DFT results

At the HSE06+D3(BJ) level, C26H26Br2N2Te3 (space group P-1) shows an energy of formation of 0.04 eV per atom.
At the PBEsol level, Fe2Ni9Si (space group P4/mmm) shows a volume of 10.5 Å³ per atom.
According to PET-OMAD-S (machine-learned potential), TiZr2Ru4Ge2Si2 (space group Immm) has a volume of 15.5 Å³ per atom.
According to LDA, HgGaCl4 (space group P-1) (under uniaxial strain of -2.4% in the [100] direction) has an energy relative to the unstrained cell of 1.232 meV/atom and a uniaxial stress, positive in tension of -0.688 GPa.
At the PBEsol level, MgBeMn2Te4 (space group Cm) (+1.5% uniaxial strain along [010]) shows a lattice constant a of 7.262 Å, a lattice constant b of 4.344 Å, a lattice constant c of 14.58 Å, a density of 4.796 g/cm³, a mean distance to the nearest neighbour of 2.587 Å and a shortest distance from Mg to its first shell of neighbours of 2.723 Å.
According to HSE06, CaSnCd2O4 (space group Pmm2) has a calculated band gap of 1.89 eV.
According to r2SCAN, PbSnMgSe3 (space group P2_1/m) has a volume of 30.2 Å³ per atom.
According to rVV10, C2N2Te3 (space group Pnma) ((100) plane strained biaxially by +1.2%) (remark: doubtful) has a hole mass (harmonic mean over directions) of 1.416 m_e.
At the rev-vdW-DF2 level, ZrTiTe4 (space group P2/m) (under uniaxial strain of -2% in the [001] direction) shows an energy relative to the unstrained cell of 2.685 meV/atom and a uniaxial stress, positive in tension of -1.478 GPa.
At the r2SCAN level, K2LiScBr6 (space group I4/m) shows an energy of formation of -2.06 eV per atom.
At the HSE06 level, Ta3Ru4Zn (space group R-3m) shows a volume of 15.0 Å³ per atom.
According to MACE-MPA-0 (machine-learned potential), BaMg3O4 (space group Cmmm) has an energy of formation of -2.38 eV per atom.
At the r2SCAN level, Nb5Cu (space group P4/mmm) shows a density of states within about 0.2 eV of the Fermi level of 0.956 states/eV per atom.
At the PET-OMAD-S (machine-learned potential) level, Ta5W2 (space group I4/mmm) shows a lowest optical phonon at the zone centre (negative if imaginary) of 55.44 cm⁻¹.
According to SevenNet-0 (machine-learned potential), KUF6 (space group R-3) has a volume of 17.9 Å³ per atom.
According to r2SCAN-L, YbScRh2Te2 (space group P-4m2) has a density of states within about 0.2 eV of the Fermi level of 0.573 states/eV per atom.
According to LDA, SnGe3 (space group P-4m2) (remark: without LO-TO splitting) has a top optical phonon of 263 cm⁻¹.
At the PBEsol level, Ca2AlGaSn2H2 (space group P3m1) shows an energy of formation of -0.42 eV per atom.
At the rev-vdW-DF2 level, Al4S4BrClI2 (space group P1) shows a volume of 27.6 Å³ per atom.
At the LDA level, CaCoPdGe2 (space group I-4m2) shows a density of states within about 0.2 eV of the Fermi level of 0.677 states/eV per atom, a spin polarisation near the Fermi level of -4.59 % and a largest spin moment on one atom of 0.616 μB.
According to HSE06, Ca2Ir3As4 (space group P4mm) (under uniaxial strain of +1.5% in the [001] direction) (remark: doubtful) has a density of states within about 0.2 eV of the Fermi level of 0.269 states/eV per atom.
According to PET-OMat-S (machine-learned potential), Ca3Cu3Ga6Sn2Si (space group C2) (9 GPa) has a volume of 17.9 Å³ per atom.
At the r2SCAN level, NiCu9 (space group Cm) (under uniaxial strain of -3% in the [001] direction) shows a lattice constant a of 15.60 Å, a lattice constant b of 2.554 Å, a lattice constant c of 5.820 Å, a density of 9.273 g/cm³, a mean distance to the nearest neighbour of 2.481 Å and a shortest distance from Cu to its first shell of neighbours of 2.473 Å.
According to PET-OMat-S (machine-learned potential), Nb5W (space group Cmmm) has a volume of 17.9 Å³ per atom.
According to HSE06+D3, PtSeS (space group P2/m) (P2/m ordering, 67% unlike pairs) has a calculated smallest direct gap of 1.472 eV.
At the PBEsol level, CsRbPdSe2 (space group C2/m) (C2/m ordering, 36% unlike pairs) shows a calculated band gap of 0.83 eV.
According to PBEsol, KMgBiI6 (space group P312) (at 3 GPa) has a volume of 36.6 Å³ per atom.
At the MACE-MPA-0 (machine-learned potential) level, Co3Cu (space group Pmmn) shows a volume of 11.2 Å³ per atom.
According to r2SCAN+D3(BJ), CO2 (space group Pbcn) (1.5 GPa) has a lowest optical phonon at the zone centre (negative if imaginary) of -33.99 cm⁻¹.
According to r2SCAN, KMgPO4 (space group P2_1/c) has a static permittivity of 6.1.
At the r2SCAN level, Pd5Cd (space group C2/m) shows a density of 11.48 g/cm³, a mean distance to the nearest neighbour of 2.784 Å, a lattice constant a of 4.855 Å, a lattice constant b of 8.403 Å, a lattice constant c of 4.855 Å and a β of the conventional cell of 109.8 °.
According to HISS, MnFe4Al3 (space group P4/mmm) (remark: doubtful: it relaxed to a cell whose proportions differ from the given one's by over 8%) has a density of states within about 0.2 eV of the Fermi level of 0.205 states/eV per atom, a spin polarisation near the Fermi level of -6.30 % and a largest spin moment on one atom of 4.166 μB.